Computed values

* Ta-doped 2H-MoS2 (P63/mmc) with 4.17% of Mo sites substituted (7.7×10²⁰ cm⁻³), non-SOC calculation, bulk layered phase, ordered array of charge-neutral dopants, undoped lattice constants from r2SCAN+rVV10: TASK on r2SCAN+rVV10 geometries (remark: not checked against measurements) penetration of the Fermi level into the valence band of the impurity-free host with as many holes in a uniform negative background 0.399 eV
* pristine β-Si3N4(0001), surface Si atom (bonded to 3 N, and to S of the adsorbate; 0.3 Å below the adsorbate-free surface's top heavy atom) beside intact adsorbed H2S, at a coverage of 0.67/nm²: r2SCAN on r2SCAN+rVV10 geometries (remark: the surface is metastable, as it has a lower form; at best metastable, as a reacted form is lower) Bader charge on Si in the ground state 2.96 e, final-state Bader charge of Si, including the core-hole charge 2.66 e
* single Cu adatom on free-standing pristine monolayer 1H-MoS2 under 4% biaxial tensile strain: rev-vdW-DF2 on r2SCAN+rVV10 geometries (remark: not checked against measurements) energy barrier for passing through the monolayer from the landing site 2.67 eV
* surface reaction CC(C)O_ads → CCO_ads + C_ads over Mo(321): harmonic transition-state theory on optB88-vdW//rev-vdW-DF2 (remark: the same calculation in rev-vdW-DF2 missed its lab check on barriers) log10(kf/s⁻¹) at 200 °C 3.2, log10(kf/s⁻¹) at 300 °C 5.0, log10(kf/s⁻¹) at 400 °C 6.3, log10 of the site-normalized backward rate constant in s⁻¹ at unit coverages, 300 °C 1.3